MoCu5 (space group P2/m)
functional: optPBE-vdW
density of states within about 0.4 eV of the Fermi level: 0.555 states/eV per atom

alpha-titanium (space group P6₃/mmc), La_Ti, sublattice concentration 1/36
functional: HSE
density of states within about 0.4 eV of the Fermi level: 0.728 states/eV per atom

HfZrTaSi₆ (space group P2), neutral Hf_Ta, simulation box of 36 atoms
functional: TASK
density of states within about 0.4 eV of the Fermi level: 0.258 states/eV per atom

Hf₆Ir₅Rh (space group P1̄), neutral Ir_Hf (site 1 of 3), simulation box of 24 atoms
functional: r²SCAN
density of states within about 0.4 eV of the Fermi level: 0.480 states/eV per atom

Pu₃Al (space group P4mm), Ga_Al, sublattice concentration 1/8
functional: DFT-LDA
density of states within about 0.4 eV of the Fermi level: 2.575 states/eV per atom
net spin moment of the cell: 0.047 μB
largest spin moment on one atom: 3.475 μB

Pt2Si3 (space group P63/mmc), Au substituting for Si (4-fold site), 1 in 18
functional: r²SCAN+rVV10
density of states within about 0.4 eV of the Fermi level: 0.252 states/eV per atom

ordered W₀.₁₂₅Mo₀.₈₇₅ (space group P4/mmm), neutral Mo_W, simulation box of 32 atoms
functional: rev-vdW-DF2
density of states within about 0.4 eV of the Fermi level: 0.679 states/eV per atom

HfZrIr₂Sn₂ (space group Pmn2₁)
functional: GGA-PBEsol
density of states within about 0.4 eV of the Fermi level: 0.490 states/eV per atom
energy of mixing from HfIrSn and ZrIrSn in the Pnma structure: -0.087 meV/atom